First-principles data

Compound, Space group, Theory, Electron-phonon coupling λ with 0.1 holes per atom in r2SCAN, Logarithmic mean energy of the phonons that couple with 0.1 holes per atom in r2SCAN [meV], Superconducting temperature by anisotropic theory with 0.1 holes per atom in r2SCAN [K], Superconducting temperature with 0.1 holes per atom in r2SCAN [K]
Cu2ZnSnSe4, I-42m, r2SCAN, 0.17, 10.7, 0.0, 0.0
monoclinic SnHgAg2Se2S2, #5, r2SCAN, 0.46, 6.4, 0.6, 0.5